Calculated properties

Q: What does DFT (PBEsol) give for monoclinic BiSb3Se2Te4 (Cm, No. 8)?
A: The volume is 30.5 Å³ per atom.

Q: What does vdW-DF-C09 give for tetragonal MnPdNi6 (P4/mmm, No. 123)?
A: The density of states within about 0.2 eV of the Fermi level is 1.486 states/eV per atom, the spin polarisation near the Fermi level is -27.24 % and the largest spin moment on one atom is 2.963 μB.